Simulation summary

With r2SCAN + SOC, we obtain for VTi2Sc (P4/mmm, #123) a mL(Sc) with spins along the c direction of -0.003 μ_B, a mL(Ti) with spins along the c direction of -0.004 μ_B, a mL(V) with spins along the c direction of -0.017 μ_B, a local orbital moment on Sc for spin quantisation along the a axis of -0.003 μ_B, a local orbital moment on Ti for spin quantisation along the a axis of -0.006 μ_B and a local orbital moment on V for spin quantisation along the a axis of -0.019 μ_B.